Computed values

When ordered CdTe₀.₅Se₀.₂₅S₀.₂₅ (I4̄) is calculated with DFT-r2SCAN, the bulk modulus B0 is 47 GPa.
We ran r2SCAN+rVV10 on Gd2IrHg (P4/mmm) and found that its magnetic moment per atom is 3.62 μ_B/atom.
We ran DFT-r2SCAN on a RhCu₈(301) slab (I4/mmm) and found that its E_surf is 1.62 J/m².
We ran DFT-r2SCAN on fcc La (Fm-3m) (no spin) and found that its bulk modulus B0 is 23 GPa. When La (fcc, Fm-3m) is measured, the bulk modulus is 24.8 GPa.
We ran r2SCAN+U on SnVO₂ (C2/m) and found that its volume is 13.6 Å3/atom.
When a Li₂CaGeSe₄(310) slab (I4̄2m) is calculated with DFT-r2SCAN, the E_surf is 0.44 J/m².
We ran DFT-HSE06 on YZnPO (R3̄m) and found that its calculated minimum direct energy gap is 2.09 eV.
We ran r2SCAN+rVV10 on In₂Te (P3̄m1) and found that its modulus of rigidity is 18 GPa and its tensile modulus is 45 GPa.